DFT results

| formula | symmetry | system | theory | density of states N(E) averaged over approximately EF ± 0.4 eV [states/eV per atom] |
|---|---|---|---|---|
| Nb2Mn3Pd | P63/mmc | Pt substituting for Pd, 1 in 6 | r2SCAN | 0.890 |